DFT results

* cubic ZrO2 [No. 225]: GGA-PBEsol (remark: without LO-TO splitting) top zone-centre optical mode 564 cm-1 [experiment: ZrO2 (monoclinic, P21/c): highest zone-centre phonon 757 cm⁻¹ (highest Raman-active mode, Raman spectroscopy)]
* InGaS2 [No. 187], -0.75% uniaxial strain along [1-100]: PET-OMAD-S+D3(BJ) (machine-learned potential) V/N 22.3 Å3/atom
* L10 NiFe, +1% biaxial strain in the (110) plane: GGA-PBE N(E) within ~0.2 eV of EF 0.620 states/eV per atom, average band velocity magnitude at EF 4.610 10⁵ m/s, spin polarization near the Fermi level -28.84 %, maximum atom-resolved spin moment 2.570 μB [experiment: unstrained Fe0.5Ni0.5 (alloy, Fm-3m): ordered moment 2.54 μB (single crystal, for Fe, 300 K, disordered, neutron scattering)]
* rock-salt RbF [No. 225]: GW (G0W0@PBE) theoretical min. direct gap 9.043 eV [experiment: band gap 10.35 eV (NaCl structure)]
* TiSiO4 [No. 65]: mBJ hole effective mass (harmonic mean over directions) 2.002 m0
* Sn3Ge3Si2 [P3m1]: GFN1-xTB (tight binding) B0 54 GPa
* Na2LiNi3O6 [No. 2], -4.5% biaxial strain in the (010) plane, other dimensions held: RPBE theoretical electronic band gap 0.00 eV
* AgPd2Ge [No. 225]: GGA-PBEsol V/N 15.1 Å3/atom
* α-GeTe, +3% biaxial strain in the (0001) plane: MACE-MPA-0 (machine-learned potential) (remark: without LO-TO splitting) top zone-centre optical mode 125 cm-1 [experiment: unstrained GeTe (rhombohedral, R3m): highest zone-centre phonon 122 cm⁻¹ (A1 mode, Raman)]
* SnSO4 [No. 62], at 3 GPa: rVV10 (remark: without LO-TO splitting) top zone-centre optical mode 1139 cm-1
* rock-salt LaSb [No. 225], +2% biaxial strain in the (001) plane, other dimensions held: GGA-PBE min. optical phonon freq. at Γ (imag. as negative) 100.5 cm-1
* Li4BaN2 [No. 141]: GGA-PBEsol theoretical electronic band gap 0.69 eV
* Mo2SeTe3 [No. 156]: LDA (VWN) theoretical electronic band gap 0.54 eV
* YSc2N3 [No. 10]: r²SCAN formation energy per atom -2.09 eV per atom
* YSc3In3N7 [I4mm]: PET-OMat-S (machine-learned potential) formation energy per atom -0.95 eV per atom
* KNaNiF4 [No. 42], -1% biaxial strain in the (001) plane: CHGNet 0.3.0 (machine-learned potential) energy relative to the unstrained structure 0.884 meV per atom, mean in-plane normal stress in the tension-positive convention -1.016 GPa